DFT results

r2SCAN meta-GGA run on Sr2CuZn (R3m) finished: formation energy = -0.15 eV per atom
r2SCAN meta-GGA run on Cu2GaPSe4 (I-42m) finished: density = 5.018 g/cm³, mean distance to the nearest neighbour = 2.424 Å, lattice constant a = 5.670 Å, lattice constant c = 11.19 Å, mean distance from the P site to its 4 nearest neighbours = 2.547 Å
HSE06 hybrid DFT run on orthorhombic NiGe (Pnma) finished: density of states within about 0.4 eV of the Fermi level = 0.207 states/eV per atom
PET-OMAD-S (machine-learned potential) run on rhombohedral AlPSeZn (R3m) finished: volume = 21.3 Å³ per atom
B1WC run on trigonal STeW (P-3m1), +2.4% biaxial strain in the (0001) plane, other dimensions held finished: computed band gap = 0.87 eV
PET-MAD-S 1.6 (machine-learned potential) run on rhombohedral C2V2Zr (R-3m) finished: formation energy = -0.63 eV per atom
r2SCAN meta-GGA run on Pb3Sn3Se2Te4 (C2/m), +3% biaxial strain in the (010) plane, other dimensions held (remark: without LO-TO splitting) finished: highest zone-center phonon = 135 cm⁻¹
HSEsol run on monoclinic Ca2Se3Y (C2/m) finished: volume = 24.3 Å³ per atom